DFT results

* ZrSiSe4 in I4_1/amd: LDA average volume per atom 23.8 Å³/atom